DFT results

crystal  space group  system  functional  result
AlOs  Pm-3m  scandium diffusing by the vacancy mechanism, substitutional on the Al site, paired with V_Al  r²SCAN  Bader charge of Sc (at the transition state) 1.53 e; magnetic moment of Sc (at the transition state) 0 μB; relaxation volume (at the transition state) 7.5 Å³; shortest Sc-Os distance (at the transition state) 2.67 Å; shortest Sc-Al distance (at the transition state) 2.97 Å
cubic scandium sesquioxide  Ia-3  Mg_Sc–F_O center, charge 0, on the Sc site with 6 O at 2.12 Å, atom: Sc with 5 O at 2.05 to 2.15 Å and 1 F at 2.17 Å, 2.2 Å from the defect  r²SCAN  Bader charge of Sc (ground state) 2.07 e; change in the Bader charge of Sc (from the perfect crystal) 0.00 e